Calculated properties

Compound	Method	Remark	0 K thermochemical threshold energy [eV]
neutral loss of SH on electron ionization of gaseous SiH3(SH) (products: SiH3⁺ + SH + 2 e⁻)	r2SCAN-D4//ωB97X-D3(BJ)	not checked against measurements	11.90
the gas-phase dissociative ionization e⁻ + InMe(NMe2)2 → InMe(NMe2) + NMe2⁺ + 2 e⁻	ωB97M-V//ωB97X-D3(BJ)	not checked against measurements; a ground state's spin is unsure; the ion is taken intact, though it has a lower isomer	11.32
electron-impact ion-pair formation from gas-phase TaF2 giving TaF⁺ and F⁻	ωB97M-V//ωB97X-D3(BJ)	not checked against measurements; a ground state's spin is unsure	10.79
the gas-phase dissociative electron attachment e⁻ + GaHF → GaH + F⁻	B2GP-PLYP-D3(BJ)//ωB97X-D3(BJ)	not checked against measurements	0.70
gas-phase dissociative ionization e⁻ + MoMeCl2 → MoCl2 + CH3⁺ + 2 e⁻	CCSD(T)//ωB97X-D3(BJ)	not checked against measurements	12.26
Cl-atom loss on electron ionization of gaseous SnF2Cl (products: SnF2⁺ + Cl + 2 e⁻)	PBE0-D3(BJ)//ωB97X-D3(BJ)	not checked against measurements	12.60
gas-phase dissociative ionization e⁻ + BMe(PH3) → BMe⁺ + PH3 + 2 e⁻	B2GP-PLYP-D3(BJ)//ωB97X-D3(BJ)	not checked against measurements; a ground state's spin is unsure	8.85
gas-phase ion-pair formation e⁻ + RhMeF → RhMe⁺ + F⁻ + e⁻	ωB97M-V//ωB97X-D3(BJ)	not checked against measurements	8.23